First-principles data

formula  symmetry  theory  remark  magnetization M [μB/atom]
SrAu2  Imma  DFT-r2SCAN  -  0.00
RbBaNi2H6  No. 225  DFT-r2SCAN  -  0.00
Rb6ZnTe4  No. 186  r²SCAN+rVV10  -  0.00
Sn(TeO3)2  No. 4  DFT-r2SCAN  -  0.00
NbWO2Cl4  C2/m  r²SCAN+rVV10  -  0.00
LiIrS2  P-3m1  DFT-r2SCAN  -  0.00
BaReN3  R3m  DFT-r2SCAN  -  0.00
Rb2(N3)Br  No. 26  DFT-r2SCAN  -  0.00
HoCCl  No. 12  r²SCAN+rVV10  4f moments left out  0.00
SbSeBr  No. 216  r²SCAN+rVV10  -  0.00
Ba3WO6  R-3  DFT-r2SCAN  -  0.00
Ca3Lu2Ge3O12  No. 230  DFT-r2SCAN  -  0.00